Computed values

LDA on r²SCAN+rVV10 geometries gives a polar Pca2_1 HfO2(001) slab between the Ti faces of two TiB2(0001) electrodes shorted together (8 cation planes thick, AlB2-type TiB2 strained to fit the film, abrupt single-domain model, polarization counted from cubic fluorite) (remark: the same calculation in HSE06 missed its lab check) an electron SBH at the interface on the tail side of the polarization vector of 0.87 eV, a φ_Bn at the interface where P points from the film into the electrode of 0.58 eV, a hole Schottky barrier height with polarization pointing away from the interface of 3.40 eV and a hole SBH at the interface on the head side of the polarization vector of 3.68 eV.
RPBE//rev-vdW-DF2 predicts that the reaction CCCHCC* → CCHCC* + C* on Al/Cu-terminated θ-CuAl2(101) (remark: the saddle has no imaginary mode on a rigid slab; the barrier may be too low, as DFT didn't follow the whole path) has a forward activation barrier from the adsorbed reactant of 1.71 eV.
HSE06-D3(BJ)//r²SCAN+rVV10 with a CCSD(T) cluster correction gives the reaction O-AlMe(OiPr)* + H2O2 → O-Al(OMe)(OiPr)* + H2O (oxidant's insertion; following O-H* + AlMe2(OiPr) → O-AlMe(OiPr)* + CH4; the grafted Al is bonded to one O and one OH of the surface) on α-cristobalite SiO2(101) with a single-silanol surface concentration of 4.9 × 10¹⁴ cm⁻² (1.63 nm² cell) (remark: not checked against measurements) an adsorption energy E_ads of the reactant (negative = exothermic) of -0.81 eV, a reaction energy with reactants and products at infinite separation of -3.85 eV, a reaction energy from isolated reactants to adsorbed products (before desorption) of -4.32 eV and a volatile by-product desorption energy of 0.47 eV.
B2GP-PLYP-D3(BJ)//ωB97X-D3(BJ) gives the gas-phase dissociative ionization e⁻ + GaCl(NMe2)2 → GaCl(NMe2) + NMe2⁺ (rearranged) + 2 e⁻ (remark: not checked against measurements) an E_th (thermochemical, 0 K) of 8.89 eV.
r²SCAN+rVV10 with HSE06 band edges predicts that a vanadium-on-Zn substitution in ZnTe (zinc telluride) (remark: a further charge may be stable; this method missed its lab check) has a q_max (stable charge states) of 1 e and a lowest stable charge state q of -1 e.
r²SCAN+rVV10 predicts that the band of the Mo-O stretch of O bonded to Mo (one mode per cell) at the reacting site after the step MoO2Cl2 → MoO2Cl* + Cl* on uncovered (111) face of platinum (1.1 nm² cell) (remark: not checked against measurements; the product may have lower forms) has an IR intensity per cell from the dynamic dipole normal to the surface of 22 km/mol.
r²SCAN on HSE06 geometries predicts that the Zn vacancy complexed with an Ag-on-Zn substitution in ZnO (zinc oxide) (charge -2, spin 1/2, about Cs symmetry, nucleus: O with 2 Zn at 1.89 Å and 1 Ag at 1.97 Å, 1.97 Å from the atom with the most spin) has a Voronoi spin population of the atom of 0.246 electrons.
HSE06 predicts that a Ga vacancy near the interface of Al2SiO5 on GaN(0001) (4.1 Å into the GaN from interface 2, the N face, (000-1), of GaN against Al2SiO5, at a site bonded to 4 N) (remark: one site in one model; the defect moves or rebonds away from this site; not converged with the cell's size; this method missed its lab check) has a trap energy E_T − E_V for the +3/+2 transition, with respect to the GaN valence band of 1.04 eV, an E_c − E(+3/+2), GaN of 2.17 eV, an ε(+3/+2) − E_VBM, a-Al2SiO5 of 1.99 eV, an E_CBM(a-Al2SiO5) − ε(+3/+2) of 3.72 eV, a trap energy E_T − E_V for the +2/0 transition, with respect to the GaN valence band of 1.16 eV and an E_c − E(+2/0), GaN of 2.05 eV.
rev-vdW-DF2 gives the elementary reaction Ta(CH3O)3(NH)* + H* → Ta(CH3O)2(NH)* + CH3OH* on ε-TaN(10-11) with N termination (remark: this method missed its lab check; a lower path, on which other bonds change too, may exist; only an estimate, as no saddle converged) an E_TS − E_IS, with the reactants adsorbed separately as the initial state of 2.20 eV.
PBEsol on HSE06 geometries gives Au on Si's site in 3C-SiC in F-43m (3C polytype, charge +1, spin 1, about C1 symmetry, nucleus: Si with 4 C at 1.87 to 1.88 Å, 1.87 Å from the atom with the most spin) (remark: the ground state is unsure) a Voronoi spin population of the atom of 0.015 electrons.
LC-ωPBE-D3(BJ)/SMD//B3LYP-D4 gives the ZrF3-NHZr(OH)3 + H2O reaction (aq, Zr–N cleavage, cluster model of oxidized Zr nitride surface) (3 further explicit waters, in pure water, hydrolysis) (remark: this method missed its lab check; the metal has fewer neighbors than in many solids, so may react far more easily than its film; the metal may hold too few waters; ωB97M-V's barriers on metals are below measured ones; forms with a further bridge, which can be much lower, were left out) a largest free energy barrier at 25 °C measured from the reactants or any preceding minimum of 61.1 kJ/mol and a log10 of the pseudo-first-order Eyring rate constant per bond in s⁻¹ at 25 °C in pure water of 2.1.
ωB97X-D3(BJ) predicts that the gas-phase ligand exchange NbHF4 + AlH3 → NbH2F3 + AlH2F has an entropy change of the reaction at 298 K and 1 bar of 13.8 J/(mol K) and a ZPE correction to ΔH_rxn of 4.9 kJ/mol.
r²SCAN with semicore states gives an O atom (bonded to 4 In at 2.07 to 2.47 Å) in a-InGaZnO (In:Ga:Zn = 5:1:3) (defect-free, quenched sample 6) (remark: such values missed their lab check; a learned potential made the glass) a ¹⁷O C_Q of -3.53 MHz.
ωB97M-V//ωB97X-D3(BJ) gives gaseous Hf(OMe)3(OMe2) (name: (dimethyl ether)trimethoxohafnium) (remark: not checked against measurements) an AIE of 4.02 eV.
ωB97M-V/SMD//B3LYP-D4 with no outer waters predicts that the aqueous conversion of [Sb(C2H4NO2)2(OH)(H2O)] (distorted pentagonal pyramidal, singlet, ligand bound by 2 amine N and 2 carboxyl O) to [Sb(C2H4NO2)2(OH)] (seesaw, singlet, ligand bound by 2 amine N and 1 carboxyl O) (balanced by liquid water; ligand, in any protonation state: glycinate) (remark: not checked against measurements) has a standard Gibbs energy difference (products − reactants) at 25 °C of -2.4 kJ/mol.
r²SCAN on HSE06 geometries predicts that a Ti-on-Hf substitution complexed with a N-on-O substitution in HfSiO4 (hafnium silicate) in I41/amd, no. 141 (charge 0, spin 1/2, about Cs symmetry, nucleus: O with 1 Si at 1.63 Å and 2 Hf at 2.11 to 2.28 Å, 2.86 Å from the atom with the most spin, mean of 2 alike) (remark: in a test radical the isotropic part was over 25% off the all-electron value) has an isotropic hyperfine parameter a for ¹⁷O of -7.14 MHz and an anisotropic ¹⁷O hyperfine coupling constant b (A∥ = a + 2b) of -3.58 MHz.
PBE0-D3(BJ)/SMD//B3LYP-D4 predicts that Nb–O bond cleavage in NbO(OH)2-ONbO(OH)2 (a cluster model of Nb2O5) by F⁻ in aqueous solution (3 further explicit waters, etchant at 1 mol/L, a path on which the metal first binds the new group) (remark: this method missed its lab check; includes the metal's uptake of water; the metal may hold too few waters; forms with a further bridge, which can be much lower, were left out) has a Gibbs free energy of the reactant complex relative to the separated reactants at 25 °C of -8.0 kJ/mol, a G_rel of the 1st TS (forming Nb–F bond, 25 °C, zero at separated reactants) of 4.0 kJ/mol, a ΔG of the intermediate vs. separated reactants (bond intact, new ligand other than H2O on the metal, 25 °C) of -36.0 kJ/mol and a Gibbs free energy of the product complex relative to the separated reactants at 25 °C of -8.4 kJ/mol.
harmonic transition-state theory on optB88-vdW//rev-vdW-DF2 predicts that N(CH3)2 loss from Al(CH2CHCH2)(N(CH3)2)* to give Al(CH2CHCH2)* + N(CH3)2* on NiAl(100) (Al-terminated) (remark: the same calculation in rev-vdW-DF2 missed its lab check on barriers) has a log10 k_fwd (s⁻¹) at 200 °C of 5.4, a log10 k_fwd (s⁻¹) at 300 °C of 6.7, a log10 k_fwd (s⁻¹) at 400 °C of 7.6 and a base-10 logarithm of the per-site reverse rate constant in s⁻¹ at 300 °C and unit coverages of 6.8.
HISS gives an O interstitial in AlN (aluminum nitride) (net spin 1 μB at charge -1 and 0 μB at charge -2, in a metastable form at charge -1) (remark: one charge is never the lowest (negative U); from an extrapolated curve; such barriers missed their lab check, and real ones can be far lower) a classical barrier for hole capture at charge state -2 (configuration-coordinate diagram) of 1.61 eV.
LAK on r²SCAN geometries gives an In atom (bonded to 7 O at 2.11 to 2.46 Å) in amorphous indium gallium oxide with an atomic In:Ga ratio of 2:1 (defect-free, quenched sample 5) (remark: such values missed their lab check, which had only other elements; a learned potential made the glass) a C_Q (e²qQ/h) of ¹¹⁵In of 122 MHz.
RPBE predicts that the Ti vacancy complexed with a Mn-on-Ti substitution in TiN (titanium nitride) (in the lowest form on its migration path) (remark: a rival form or path lies close; not checked against measurements) has a minimum principal component of the elastic dipole tensor (positive = expansive) of -7.4 eV, a middle principal value of the elastic dipole tensor P_ij (positive = expands the crystal) of -3.7 eV and a largest eigenvalue of the defect force-dipole tensor (positive when the defect expands the lattice) of -3.7 eV.
DD-r²SCAN predicts that C on O's site in MgO in Fm-3m (net spin 2 μB at charge +2 and 3 μB at charge +1) (remark: one charge is never the lowest (negative U)) has a charge-state transition level (2+/+) referenced to the VBM of 2.15 eV and a charge-state transition level (2+/+) under the CBM of 6.47 eV.
RPBE on rescaled r²SCAN geometries predicts that Cl trapped at a vacancy of Si in TaSi2 in P6222 (Cl next to 5 Ta and 7 Si) (remark: not checked against measurements) has a ZPE-uncorrected E_bind(Cl_i–vacancy) with attraction taken as positive of 5.34 eV and a Cl–vacancy binding energy (relative to interstitial Cl, positive for attraction, with r2SCAN ZPE correction) of 5.36 eV.
r²SCAN ΔSCF on r²SCAN+rVV10 geometries predicts that an O atom (in C2H3O2; bonded to C, and to Ti of the surface) of the adsorbed product of the step OH* + AcOH → OAc* + H2O on hydroxylated (001) surface of anatase TiO2 with 4.7 terminal OH groups per nm² (coverage 0.78 per nm²) (remark: not checked against measurements; the real surface's full reconstruction is left out; the product may have lower forms) has an E_B(O 1s) − E_B(O 1s, O bonded to C in AcOH gas) of -0.79 eV, an initial-state contribution to the O 1s core-level shift relative to O bonded to C in gas-phase AcOH of 1.55 eV and a core-hole screening part of the O 1s CLS relative to O bonded to C in an isolated AcOH molecule of -2.34 eV.